Calculated properties

MACE-MPA-0 (machine-learned potential) run on cubic Al8RhNi3 (Pm-3m) finished: VRH shear modulus G = 45.39 GPa, Young's modulus (Voigt–Reuss–Hill average) = 118.7 GPa, highest zone-center phonon frequency of the computed cell = 300.5 cm-1, energy relative to the composition-weighted average of RhAl2 and NiAl2 in their Fm-3m forms = 5.605 meV per atom, Voigt-Reuss-Hill Poisson ratio ν_VRH = 0.308, aggregate compressional wave velocity VP = 6.122 km s⁻¹